Within RPBE ΔSCF on r²SCAN+rVV10 geometries, a surface Ru atom (bonded to 6 Al and 4 Ru, and to Cl of the adsorbate; 0.1 Å above the adsorbate-free surface's top heavy atom; one of 2 alike) beside intact adsorbed SiMe2Cl2 on pristine RuAl (110) facet (coverage 1.00 per nm²) (remark: its lab check passed, but had no case like this; at best metastable, as a reacted form is lower) is found to have a core-level Ru 3d5/2 binding-energy shift (relative to the substrate's own line) of -0.01 eV.